First-principles data

- HfTaNb4 (P-3m1), pair: Hf Nb: a learned potential ML-potential energy change for the most favourable interchange of two atoms (ML-relaxed cells, not DFT-relaxed) -0.03 eV, MLIP energy of the most stable alternative ordering relative to the crystal (smallest cells, or any cell if clearly below the crystal, relaxed with the MLIP but not DFT) -5 meV per atom